Simulation summary

Task: estimate the AM05 result for Pd2AuSn2 [P-3m1].
Answer: density of states within about 0.2 eV of the Fermi level 0.288 states/eV per atom

Q: What does HSE06 give for V5Pt [Cmmm] (using the V5Ni cell parameters)?
A: The calculated band gap is 0.0 eV.

Q: What does OFR2 give for BaSrCa2Ni4Si4 [I4mm]?
A: The energy of formation is -0.5 eV/atom.

Task: estimate the r²SCAN result for Sc2RuAl [P4/mmm] (at 1.5 GPa) (remark: without LO-TO splitting).
Answer: top optical phonon 307 cm-1